r2SCAN meta-GGA run on NaMoO2 in #166 finished: density of states within about 0.2 eV of the Fermi level = 0.256 states/eV per atom, mean Fermi velocity = 6.533 10⁵ m/s
r2SCAN meta-GGA run on tetragonal strontium magnesium tungstate(100), 5.5 Å thick film finished: ionization potential = 5.0 eV
SCAN run on Ba2ZrSnO6 in Fm-3m finished: formation energy = -3.1 eV/atom
HSE06 hybrid DFT run on B6C3SeS2, Te(S) in a sheet, site fraction 1/6 (remark: doubtful) finished: electron affinity = 3.3 eV